According to harmonic transition-state theory on r²SCAN+rVV10//rev-vdW-DF2, HCO* ⟶ CH* + O* at the Si-terminated (011) facet of RhSi (MnP structure type, lattice constants b < a < c) (remark: the same calculation in rev-vdW-DF2 missed its lab check on barriers) has a log10 k_f(200 °C) in s⁻¹ of 0.4, a log10 k_f(300 °C) in s⁻¹ of 2.6, a log10 k_f(400 °C) in s⁻¹ of 4.2 and a base-10 logarithm of the per-site reverse rate constant in s⁻¹ at 300 °C and unit coverages of 7.7. At the harmonic transition-state theory on RPBE//rev-vdW-DF2 level, bond cleavage in NH3* to yield NH2* and H* on Rh(111) with an acetylacetonate adlayer of 1.9 ligands nm⁻² (1.57 nm² cell, acac: acetylacetonate) shows a log10 k_f(200 °C) in s⁻¹ of -1.0, a log10 k_f(300 °C) in s⁻¹ of 1.6, a log10 k_f(400 °C) in s⁻¹ of 3.3 and a base-10 logarithm of the per-site reverse rate constant in s⁻¹ at 300 °C and unit coverages of 4.4. At the harmonic transition-state theory on r²SCAN+rVV10//rev-vdW-DF2 level, SiO* → O* + Si* on Al/Sc-terminated Al3Sc(111) (remark: the same calculation in rev-vdW-DF2 missed its lab check on barriers) shows a log10 k_f(200 °C) in s⁻¹ of 10.7, a log10 k_f(300 °C) in s⁻¹ of 11.0, a log10 k_f(400 °C) in s⁻¹ of 11.2, a base-10 logarithm of the per-site reverse rate constant in s⁻¹ at 300 °C and unit coverages of -1.7 and a base-10 logarithm of the reactive sticking coefficient at 300 °C of 0.0. According to harmonic transition-state theory on r²SCAN+rVV10//rev-vdW-DF2, the reaction RuCp2* + H* → Ru(Cp)* + CpH* on Ru(0001) precovered with 10.1 H per nm² (1.59 nm² cell) (remark: the same calculation in rev-vdW-DF2 missed its lab check on clean surfaces' barriers; the search may have missed a lower arrangement of the layer; the path may rise further; only an estimate, as no saddle converged; may be too fast, as any rise to the separated fragments isn't counted) has a log10 of the forward rate coefficient in s⁻¹ per surface site at 200 °C, for unit coverages of the reactants of -7.4, a log10 of the forward rate coefficient in s⁻¹ per surface site at 300 °C, for unit coverages of the reactants of -3.8 and a log10 of the forward rate coefficient in s⁻¹ per surface site at 400 °C, for unit coverages of the reactants of -1.2. At the harmonic transition-state theory on RPBE//rev-vdW-DF2 level, the decomposition of surface-bound CH3N to surface-bound CH3 and nitrogen adatom on Mo(111) shows a log10 k_f(200 °C) in s⁻¹ of 2.9, a log10 k_f(300 °C) in s⁻¹ of 4.6, a log10 k_f(400 °C) in s⁻¹ of 5.9 and a base-10 logarithm of the per-site reverse rate constant in s⁻¹ at 300 °C and unit coverages of -1.8. According to harmonic transition-state theory on optB88-vdW//rev-vdW-DF2, the reaction CH3NC(a) → CH2NC(a) + H(a) on δ-Ni2Si(100), Ni termination, b < a < c axis convention (remark: the same calculation in rev-vdW-DF2 missed its lab check on barriers) has a log10 k_f(200 °C) in s⁻¹ of 2.7, a log10 k_f(300 °C) in s⁻¹ of 4.4, a log10 k_f(400 °C) in s⁻¹ of 5.6 and a base-10 logarithm of the per-site reverse rate constant in s⁻¹ at 300 °C and unit coverages of 8.7. At the harmonic transition-state theory on RPBE//rev-vdW-DF2 level, BH2OC(CH3)(CHC(CH3)(O))* → BHOC(CH3)(CHC(CH3)(O))* + H* on Ir(111) (remark: the barrier may be far too high, as the path may not begin at the reactant's lowest pose; an earlier saddle may be higher) shows a log10 k_f(200 °C) in s⁻¹ of 10.5, a log10 k_f(300 °C) in s⁻¹ of 11.0, a log10 k_f(400 °C) in s⁻¹ of 11.3, a base-10 logarithm of the per-site reverse rate constant in s⁻¹ at 300 °C and unit coverages of 9.8 and a base-10 logarithm of the reactive sticking coefficient at 300 °C of -6.6. According to harmonic transition-state theory on rev-vdW-DF2, the elementary step SiF2CH3* + * → SiFCH3* + F* on C54-TiSi2(111) with Si termination (remark: this method missed its lab check on barriers) has a log10 k_f(200 °C) in s⁻¹ of 9.1, a log10 k_f(300 °C) in s⁻¹ of 9.7, a log10 k_f(400 °C) in s⁻¹ of 10.1 and a base-10 logarithm of the per-site reverse rate constant in s⁻¹ at 300 °C and unit coverages of 11.9. According to harmonic transition-state theory on RPBE//rev-vdW-DF2, the reaction Ti(CH3CH(CH3)O)(NH3)* → Ti(CH3CH(CH3)O)* + NH3* on N/Ti-terminated TiN(100) has a log10 k_f(200 °C) in s⁻¹ of 4.8, a log10 k_f(300 °C) in s⁻¹ of 6.2, a log10 k_f(400 °C) in s⁻¹ of 7.1 and a base-10 logarithm of the per-site reverse rate constant in s⁻¹ at 300 °C and unit coverages of 9.7. According to harmonic transition-state theory on rev-vdW-DF2, SiI3(a) → SiI2(a) + I(a) on NiSi(111)-Ni/Si (remark: this method missed its lab check on barriers) has a log10 k_f(200 °C) in s⁻¹ of 12.2, a log10 k_f(300 °C) in s⁻¹ of 12.2 and a log10 k_f(400 °C) in s⁻¹ of 12.3. According to harmonic transition-state theory on RPBE//rev-vdW-DF2, the ligand dissociation Al(CH3CH(CH2)CH3)2F(ad) → Al(CH3CH(CH2)CH3)F(ad) + CH3CH(CH2)CH3(ad) on Al3Ti(110) (Al-terminated) has a log10 k_f(200 °C) in s⁻¹ of 9.3, a log10 k_f(300 °C) in s⁻¹ of 9.8, a log10 k_f(400 °C) in s⁻¹ of 10.1, a base-10 logarithm of the per-site reverse rate constant in s⁻¹ at 300 °C and unit coverages of 6.0 and a base-10 logarithm of the reactive sticking coefficient at 300 °C of -7.6. According to harmonic transition-state theory on optB88-vdW//rev-vdW-DF2, bond cleavage in Mo(NH)Br* yielding MoNBr* and H* on the Mo/N-terminated (001) facet of β-phase Mo2N (remark: the same calculation in rev-vdW-DF2 missed its lab check on barriers) has a log10 k_f(200 °C) in s⁻¹ of 2.8, a log10 k_f(300 °C) in s⁻¹ of 4.6, a log10 k_f(400 °C) in s⁻¹ of 5.9 and a base-10 logarithm of the per-site reverse rate constant in s⁻¹ at 300 °C and unit coverages of 3.7.